Simulation summary

Compound; Space group; Case; Theory; Remark; Result
MgMo3S4; P-1, no. 2; n-type carriers; r2SCAN + spin-orbit coupling; The undoped crystal's own electrons and holes change the coefficient by 10 μV/K or more up to 10¹⁸ per cm³ at 900 K, and the second set's often at heavier doping and lower temperature too. Those values hang on the gap, and on giving electrons and holes the same relaxation time. r2SCAN usually makes a gap too narrow. HSE06 gives these bands a gap of 1.89 eV; "Seebeck coefficient at 900 K (doping 1e+18 per cm³) -719 μV/K; Seebeck coefficient at 900 K (doping 1e+19 per cm³) -548 μV/K; Seebeck coefficient at 900 K (doping 1e+20 per cm³) -351 μV/K; Seebeck coefficient at 900 K (doping 1e+21 per cm³) -157 μV/K"
YAl3O6; C2/c, no. 15; holes in the valence band; HSE06 + spin-orbit coupling; -; "Seebeck coefficient at 900 K (doping 1e+18 per cm³) 775 μV/K; Seebeck coefficient at 900 K (doping 1e+19 per cm³) 577 μV/K; Seebeck coefficient at 900 K (doping 1e+20 per cm³) 379 μV/K; Seebeck coefficient at 900 K (doping 1e+21 per cm³) 184 μV/K"
glaserite-type K3YV2O8; -; holes in the valence band; HSE06 + spin-orbit coupling; -; "Seebeck coefficient at 900 K (doping 1e+18 per cm³) 852 μV/K; Seebeck coefficient at 900 K (doping 1e+19 per cm³) 654 μV/K; Seebeck coefficient at 900 K (doping 1e+20 per cm³) 455 μV/K; Seebeck coefficient at 900 K (doping 1e+21 per cm³) 257 μV/K"
ZrMoO5; C2/c, no. 15; holes in the valence band; r2SCAN + spin-orbit coupling; -; "Seebeck coefficient at 900 K (doping 1e+18 per cm³) 742 μV/K; Seebeck coefficient at 900 K (doping 1e+19 per cm³) 544 μV/K; Seebeck coefficient at 900 K (doping 1e+20 per cm³) 344 μV/K; Seebeck coefficient at 900 K (doping 1e+21 per cm³) 135 μV/K"
HfZr3O8; I-42m, no. 121; n-type carriers; r2SCAN + spin-orbit coupling; -; "Seebeck coefficient at 900 K (doping 1e+18 per cm³) -698 μV/K; Seebeck coefficient at 900 K (doping 1e+19 per cm³) -501 μV/K; Seebeck coefficient at 900 K (doping 1e+20 per cm³) -311 μV/K; Seebeck coefficient at 900 K (doping 1e+21 per cm³) -170 μV/K"
ZnZr(SO4)3; R3c, no. 161; holes in the valence band; HSE06 + spin-orbit coupling; The holes are so heavy that they may hop rather than move in bands, which the calculation assumes; "Seebeck coefficient at 900 K (doping 1e+18 per cm³) 843 μV/K; Seebeck coefficient at 900 K (doping 1e+19 per cm³) 645 μV/K; Seebeck coefficient at 900 K (doping 1e+20 per cm³) 446 μV/K; Seebeck coefficient at 900 K (doping 1e+21 per cm³) 246 μV/K"
Ga4AsP3; P-43m, no. 215; n-type carriers; r2SCAN + spin-orbit coupling; -; "Seebeck coefficient at 900 K (doping 1e+18 per cm³) -629 μV/K; Seebeck coefficient at 900 K (doping 1e+19 per cm³) -436 μV/K; Seebeck coefficient at 900 K (doping 1e+20 per cm³) -273 μV/K; Seebeck coefficient at 900 K (doping 1e+21 per cm³) -149 μV/K"
BaIn(BF4)F2; P1, no. 1; holes in the valence band; r2SCAN + spin-orbit coupling; The holes are so heavy that they may hop rather than move in bands, which the calculation assumes; "Seebeck coefficient at 900 K (doping 1e+18 per cm³) 817 μV/K; Seebeck coefficient at 900 K (doping 1e+19 per cm³) 618 μV/K; Seebeck coefficient at 900 K (doping 1e+20 per cm³) 420 μV/K; Seebeck coefficient at 900 K (doping 1e+21 per cm³) 220 μV/K"
NaScS2; R-3m; electrons; r2SCAN + spin-orbit coupling; -; "Seebeck coefficient at 900 K (doping 1e+18 per cm³) -731 μV/K; Seebeck coefficient at 900 K (doping 1e+19 per cm³) -533 μV/K; Seebeck coefficient at 900 K (doping 1e+20 per cm³) -337 μV/K; Seebeck coefficient at 900 K (doping 1e+21 per cm³) -158 μV/K"
Ga2TeSe4; I4/m, no. 87; n-type carriers; r2SCAN + spin-orbit coupling; -; "Seebeck coefficient at 900 K (doping 1e+18 per cm³) -714 μV/K; Seebeck coefficient at 900 K (doping 1e+19 per cm³) -516 μV/K; Seebeck coefficient at 900 K (doping 1e+20 per cm³) -322 μV/K; Seebeck coefficient at 900 K (doping 1e+21 per cm³) -148 μV/K"
Ba2CdAs2; Cmc21; electrons; r2SCAN + spin-orbit coupling; The undoped crystal's own electrons and holes change the coefficient by 10 μV/K or more up to 10¹⁸ per cm³ at 900 K, and the second set's often at heavier doping and lower temperature too. Those values hang on the gap, and on giving electrons and holes the same relaxation time. r2SCAN usually makes a gap too narrow. HSE06 gives these bands a gap of 1.03 eV; "Seebeck coefficient at 900 K (doping 1e+18 per cm³) -423 μV/K; Seebeck coefficient at 900 K (doping 1e+19 per cm³) -262 μV/K; Seebeck coefficient at 900 K (doping 1e+20 per cm³) -128 μV/K"
CsGa7; R-3m, no. 166; holes in the valence band; r2SCAN + spin-orbit coupling; The undoped crystal's own electrons and holes change the coefficient by 10 μV/K or more up to 10²⁰ per cm³ at 300 K, up to 10²⁰ at 600 K and up to 10²⁰ at 900 K, and the second set's often at heavier doping and lower temperature too. Those values, of which some even have their sign reversed, hang on the overlap, and on giving electrons and holes the same relaxation time. r2SCAN can close a real gap. HSE06 gives these bands no gap; "Seebeck coefficient at 900 K (doping 1e+18 per cm³) -49 μV/K; Seebeck coefficient at 900 K (doping 1e+19 per cm³) -49 μV/K; Seebeck coefficient at 900 K (doping 1e+20 per cm³) -49 μV/K; Seebeck coefficient at 900 K (doping 1e+21 per cm³) 1 μV/K"
Zn2SnGeAs4; I-4, no. 82; holes in the valence band; r2SCAN + spin-orbit coupling; The undoped crystal's own electrons and holes change the coefficient by 10 μV/K or more up to 10¹⁸ per cm³ at 600 K and up to 10¹⁹ at 900 K, and the second set's often at heavier doping and lower temperature too. Those values, of which some even have their sign reversed, hang on the gap, and on giving electrons and holes the same relaxation time. r2SCAN usually makes a gap too narrow. HSE06 gives these bands a gap of 0.82 eV; "Seebeck coefficient at 900 K (doping 1e+18 per cm³) -55 μV/K; Seebeck coefficient at 900 K (doping 1e+19 per cm³) 375 μV/K; Seebeck coefficient at 900 K (doping 1e+20 per cm³) 246 μV/K; Seebeck coefficient at 900 K (doping 1e+21 per cm³) 106 μV/K"
BaYCuTe3; Cmcm; electrons; HSE06 + spin-orbit coupling; -; "Seebeck coefficient at 900 K (doping 1e+18 per cm³) -520 μV/K; Seebeck coefficient at 900 K (doping 1e+19 per cm³) -352 μV/K; Seebeck coefficient at 900 K (doping 1e+20 per cm³) -168 μV/K"
KLi2As; Pmmn; electrons; HSE06 + spin-orbit coupling; -; "Seebeck coefficient at 900 K (doping 1e+18 per cm³) -472 μV/K; Seebeck coefficient at 900 K (doping 1e+19 per cm³) -278 μV/K; Seebeck coefficient at 900 K (doping 1e+20 per cm³) -115 μV/K"
Rb2PO3F (dirubidium monofluorophosphate); Pnma, no. 62; n-type carriers; HSE06 + spin-orbit coupling; -; "Seebeck coefficient at 900 K (doping 1e+18 per cm³) -542 μV/K; Seebeck coefficient at 900 K (doping 1e+19 per cm³) -346 μV/K; Seebeck coefficient at 900 K (doping 1e+20 per cm³) -163 μV/K"
Ba2LaTaO6; P21/c, no. 14; n-type carriers; HSE06 + spin-orbit coupling; -; "Seebeck coefficient at 900 K (doping 1e+18 per cm³) -731 μV/K; Seebeck coefficient at 900 K (doping 1e+19 per cm³) -533 μV/K; Seebeck coefficient at 900 K (doping 1e+20 per cm³) -337 μV/K; Seebeck coefficient at 900 K (doping 1e+21 per cm³) -160 μV/K"
Y2SnTe4; C2/m, no. 12; holes in the valence band; HSE06 + spin-orbit coupling; -; "Seebeck coefficient at 900 K (doping 1e+18 per cm³) 198 μV/K; Seebeck coefficient at 900 K (doping 1e+19 per cm³) 384 μV/K; Seebeck coefficient at 900 K (doping 1e+20 per cm³) 209 μV/K; Seebeck coefficient at 900 K (doping 1e+21 per cm³) 75 μV/K"
Zn2AlO2N; Cmc21, no. 36; n-type carriers; HSE06 + spin-orbit coupling; -; "Seebeck coefficient at 900 K (doping 1e+18 per cm³) -479 μV/K; Seebeck coefficient at 900 K (doping 1e+19 per cm³) -284 μV/K; Seebeck coefficient at 900 K (doping 1e+20 per cm³) -116 μV/K"
M'-lutetium orthotantalate; P2/c, no. 13; n-type carriers; HSE06 + spin-orbit coupling; -; "Seebeck coefficient at 900 K (doping 1e+18 per cm³) -793 μV/K; Seebeck coefficient at 900 K (doping 1e+19 per cm³) -595 μV/K; Seebeck coefficient at 900 K (doping 1e+20 per cm³) -397 μV/K; Seebeck coefficient at 900 K (doping 1e+21 per cm³) -204 μV/K"
B2 HfRu; -; holes in the valence band; r2SCAN + spin-orbit coupling; The undoped crystal's own electrons and holes change the coefficient by 10 μV/K or more up to 10²¹ per cm³ at 300 K, up to 10²¹ at 600 K and up to 10²¹ at 900 K, and the second set's often at heavier doping and lower temperature too. Those values hang on the overlap, and on giving electrons and holes the same relaxation time; "Seebeck coefficient at 900 K (doping 1e+18 per cm³) 10 μV/K; Seebeck coefficient at 900 K (doping 1e+19 per cm³) 10 μV/K; Seebeck coefficient at 900 K (doping 1e+20 per cm³) 11 μV/K; Seebeck coefficient at 900 K (doping 1e+21 per cm³) 14 μV/K"
CuGaSeS; I212121, no. 24; n-type carriers; r2SCAN + spin-orbit coupling; -; "Seebeck coefficient at 900 K (doping 1e+18 per cm³) -384 μV/K; Seebeck coefficient at 900 K (doping 1e+19 per cm³) -204 μV/K; Seebeck coefficient at 900 K (doping 1e+20 per cm³) -80 μV/K"
Ga5As3S3; Pmm2, no. 25; n-type carriers; HSE06 + spin-orbit coupling; -; "Seebeck coefficient at 900 K (doping 1e+18 per cm³) -476 μV/K; Seebeck coefficient at 900 K (doping 1e+19 per cm³) -289 μV/K; Seebeck coefficient at 900 K (doping 1e+20 per cm³) -145 μV/K"
SrAl2Si2O8; C2/c; electrons; HSE06 + spin-orbit coupling; -; "Seebeck coefficient at 900 K (doping 1e+18 per cm³) -538 μV/K; Seebeck coefficient at 900 K (doping 1e+19 per cm³) -342 μV/K; Seebeck coefficient at 900 K (doping 1e+20 per cm³) -160 μV/K"
In3AlN4; Cm, no. 8; holes in the valence band; HSE06 + spin-orbit coupling; -; "Seebeck coefficient at 900 K (doping 1e+18 per cm³) 755 μV/K; Seebeck coefficient at 900 K (doping 1e+19 per cm³) 558 μV/K; Seebeck coefficient at 900 K (doping 1e+20 per cm³) 364 μV/K; Seebeck coefficient at 900 K (doping 1e+21 per cm³) 195 μV/K"
Zr3Ni3Sb4; I-43d, no. 220; n-type carriers; HSE06 + spin-orbit coupling; -; "Seebeck coefficient at 900 K (doping 1e+18 per cm³) -178 μV/K; Seebeck coefficient at 900 K (doping 1e+19 per cm³) -269 μV/K; Seebeck coefficient at 900 K (doping 1e+20 per cm³) -189 μV/K; Seebeck coefficient at 900 K (doping 1e+21 per cm³) -76 μV/K"
ScAlWO6; P-31c, no. 163; n-type carriers; r2SCAN + spin-orbit coupling; -; "Seebeck coefficient at 900 K (doping 1e+18 per cm³) -772 μV/K; Seebeck coefficient at 900 K (doping 1e+19 per cm³) -574 μV/K; Seebeck coefficient at 900 K (doping 1e+20 per cm³) -376 μV/K; Seebeck coefficient at 900 K (doping 1e+21 per cm³) -182 μV/K"
Cd2Os(CN)6 (cadmium hexacyanoosmate(II)); P-31m, no. 162; n-type carriers; HSE06 + spin-orbit coupling; -; "Seebeck coefficient at 900 K (doping 1e+18 per cm³) -651 μV/K; Seebeck coefficient at 900 K (doping 1e+19 per cm³) -454 μV/K; Seebeck coefficient at 900 K (doping 1e+20 per cm³) -271 μV/K; Seebeck coefficient at 900 K (doping 1e+21 per cm³) -136 μV/K"
BaMg2Si2; I4/mmm, no. 139; holes in the valence band; HSE06 + spin-orbit coupling; -; "Seebeck coefficient at 900 K (doping 1e+18 per cm³) 4 μV/K; Seebeck coefficient at 900 K (doping 1e+19 per cm³) 5 μV/K; Seebeck coefficient at 900 K (doping 1e+20 per cm³) 9 μV/K; Seebeck coefficient at 900 K (doping 1e+21 per cm³) 34 μV/K"
BaCuGaF6; C2, no. 5; n-type carriers; r2SCAN + spin-orbit coupling; -; "Seebeck coefficient at 900 K (doping 1e+18 per cm³) -583 μV/K; Seebeck coefficient at 900 K (doping 1e+19 per cm³) -386 μV/K; Seebeck coefficient at 900 K (doping 1e+20 per cm³) -197 μV/K"
La2ScTaO7; Imma, no. 74; n-type carriers; HSE06 + spin-orbit coupling; -; "Seebeck coefficient at 900 K (doping 1e+18 per cm³) -729 μV/K; Seebeck coefficient at 900 K (doping 1e+19 per cm³) -530 μV/K; Seebeck coefficient at 900 K (doping 1e+20 per cm³) -333 μV/K; Seebeck coefficient at 900 K (doping 1e+21 per cm³) -138 μV/K"
CaYAgSe3; P21/m; holes; r2SCAN + spin-orbit coupling; The undoped crystal's own electrons and holes change the coefficient by 10 μV/K or more up to 10¹⁸ per cm³ at 900 K, and the second set's often at heavier doping and lower temperature too. Those values hang on the gap, and on giving electrons and holes the same relaxation time. r2SCAN usually makes a gap too narrow. HSE06 gives these bands a gap of 1.52 eV; "Seebeck coefficient at 900 K (doping 1e+18 per cm³) 608 μV/K; Seebeck coefficient at 900 K (doping 1e+19 per cm³) 453 μV/K; Seebeck coefficient at 900 K (doping 1e+20 per cm³) 256 μV/K; Seebeck coefficient at 900 K (doping 1e+21 per cm³) 80 μV/K"